DFT results

NiRu₇ (P-6m2), ε_biax = -0.5% in the (10-10) plane by PET-OMAD-S (machine-learned potential) -> volume 12.9 Å³/atom
Si₂SO₃ (C2), ordered C2 structure with 38% unlike-atom pairs by SCAN (remark: doubtful: it includes the strain energy of another functional's geometry) -> formation energy -2.47 eV/atom
Ba3Mg2Cu2Bi4 (P-3m1), -1% biaxial strain in the (0001) plane by HSE -> calculated band gap 0.55 eV
La₂Ni₂Au (Cmmm) by GAM -> volume 23.0 Å³/atom